{"compound": "monoclinic ScTeBr", "space_group": "P21/m", "method": "HSE06", "calculated Eg (direct) [eV]": 1.62}
{"compound": "CaMgCdN2", "space_group": "P3m1", "method": "r²SCAN", "average volume per atom [Å³/atom]": 14.3}
{"compound": "orthorhombic Mg2PBr", "space_group": "Pna21", "method": "r²SCAN+rVV10", "average volume per atom [Å³/atom]": 26.6}
{"compound": "triclinic NaLiW2N2F8", "space_group": "P1", "method": "HSE06", "calculated Eg (direct) [eV]": 4.13}
{"compound": "tetragonal Li2CdSiTe4", "space_group": "I-42m", "method": "HSE06", "calculated Eg (direct) [eV]": 2.12, "volumetric mass density [g cm⁻³]": 4.53, "formation energy with respect to competing phases [meV per atom]": 0}
{"compound": "rhombohedral LiTc2Pd2", "space_group": "R-3m", "method": "r²SCAN", "ΔEf [eV/atom]": -0.14}
{"compound": "triclinic La2Cd3Sn3O12", "space_group": "P-1", "method": "r²SCAN", "magnetization M [μB per atom]": 0.00}
{"compound": "LaTiO2N", "space_group": "Ima2", "method": "HSE06", "calculated Eg (direct) [eV]": 2.28, "volumetric mass density [g cm⁻³]": 6.35}
{"compound": "cubic Os2BeSi", "space_group": "Fm-3m", "method": "r²SCAN", "volumetric mass density [g cm⁻³]": 14.74, "cohesion energy [eV/atom]": 6.48, "total DOS at the Fermi energy [per eV per atom]": 0.505}
{"compound": "orthorhombic Li3Au3GeBi2", "space_group": "Imm2", "method": "r²SCAN", "volumetric mass density [g cm⁻³]": 9.58, "formation energy with respect to competing phases [meV per atom]": 37, "cohesion energy [eV/atom]": 2.96, "total DOS at the Fermi energy [per eV per atom]": 0.34}
{"compound": "Ge2SeCl2", "space_group": "P-3m1", "method": "r²SCAN+D4", "electron density-of-states effective mass [m0]": 0.60, "minimum energy separation to the next conduction band for states near the CBM [eV]": 0.67, "minimum directional electron effective mass [m0]": 0.23, "electron effective mass in the heaviest direction [m0]": 7.35, "CB to CB+1 separation ΔE at the CBM k-point [eV]": 0.82, "hole DOS mass [m0]": 0.77}
{"compound": "BaSbF5", "space_group": "Pbcm", "method": "r²SCAN", "remark": "without LO-TO splitting", "highest optical phonon frequency at Γ [cm⁻¹]": 528}